DFT results

| compound | space group | case | functional | remark | work function [eV] | measured |
|---|---|---|---|---|---|---|
| W | Im-3m, No. 229 | (211)-oriented surface, unreconstructed surface | r²SCAN+rVV10 on rescaled PBEsol geometries | not checked against measurements | 4.45 | work function = 4.5 eV ((211) face, photoelectric) |